First-principles data

compound & symmetry & case & theory & remark & result \\
\hline
Al2B4As3PSb2 & Cm & - & DFT-HSE06 & - & calculated band gap 1.12 eV \\
Pb3SnZnTe5 & R3m & - & HISS & doubtful: the gap is so narrow that the bands may be crossed or inverted & calculated band gap 0.11 eV \\
HfZrSnO6 & P3m1 & - & DFT-r2SCAN & - & calculated lowest direct bandgap 3.636 eV \\
InCu2Sb & P2_1/m & - & PET-OMat-S (machine-learned potential) & - & bulk modulus B0 62 GPa \\
ordered In0.25Sc0.75N & Imm2 & - & HSE12s & - & calculated lowest direct bandgap 2.822 eV \\
NiCo3Ag3Cu & P-4m2 & - & DFT (LDA) & - & total magnetic moment per atom 0.66 μB/atom \\
BaSrTl2I6 & R3 & under uniaxial strain of +1.5% in the [0001] direction & DFT-PBEsol & - & harmonic average of the effective mass of holes over crystal directions 0.846 mₑ; optical transition energy (median) 5.527 eV; E(ε) − E(0) 0.153 meV per atom; tension-positive uniaxial stress 0.081 GPa \\
AgAu7CuSn2 & Cm & under uniaxial strain of -1.5% in the [100] direction & DFT-r2SCAN & - & density of states N(E) averaged over approximately EF ± 0.4 eV 0.302 states/eV per atom; E(ε) − E(0) 0.411 meV per atom; tension-positive uniaxial stress -0.508 GPa \\